First-principles data

At the r²SCAN level, a Zn atom (bonded to 4 O; 3.51 Å from the defect) at interstitial H (charge -1; as H on metal; nearest metals Ga at 1.6 Å, Ga at 1.8 Å, Ga at 2.6 Å, Zn at 2.7 Å and Zn at 3.4 Å) in InGaZnO₄ (amorphous, low density, 5.24 g/cm³) (remark: not checked against measurements; a learned potential made the glass; usually not the lowest form at this charge; without the cell's charged background, about 0.2 eV higher per unit of positive charge; with the core hole its sign may differ) shows a Zn 1s binding energy shift in the initial-state approximation, relative to the Zn mean in the pristine film of 0.29 eV and an initial-state Zn 1s core-level binding energy shift relative to the same atom in the defect-free structure of -0.01 eV.